Calculated properties

r²SCAN run on Cu3SbTe4 (space group I-42m) finished: electronic DOS in a window of about ±0.2 eV centered on the Fermi energy = 0.296 states/eV per atom
r²SCAN+SOC run on luzonite Cu₃AsS₄ finished: electronic DOS in a window of about ±0.2 eV centered on the Fermi energy = 0.077 states/eV per atom
BLYP run on AgGaSn (space group Fmmm) finished: electronic DOS in a window of about ±0.2 eV centered on the Fermi energy = 0.388 states/eV per atom
PBEsol run on Ta2PdSi2 (space group Immm), on the lattice of Zr2PdSi2 finished: electronic DOS in a window of about ±0.2 eV centered on the Fermi energy = 0.328 states/eV per atom